[DFT-PBE] cubic CaPd2Sn in Fm-3m: density = 7.90 g/cc, decomposition energy ΔE_d (compound minus competing phases) = 38 meV atom⁻¹, E_coh = 3.82 eV/atom, DOS at the Fermi level = 0.48 per eV per atom
[strained cells' stresses (r2SCAN)] LiSrBi in P63/mmc, temperature: 600, bands: hse06, carriers: electrons, doping: 19: longitudinal modulus C_L as entered in AMSET = 68 GPa